DFT results

## O vacancy near the interface of a-HfO2 on ML WSe2, 4-coordinated site (all Hf) in amorphous HfO2, 5.2 Å away from interface 1
r2SCAN+rVV10 results
remark: one site in one model; a metastable level in HSE06; a nearby site is lower; a lower state of another sort isn't counted; a lower structure may be missing; the same calculation in HSE06 missed its lab check
thermodynamic charge transition level ε(+2/+1) relative to the valence band maximum of monolayer WSe2: 0.92 eV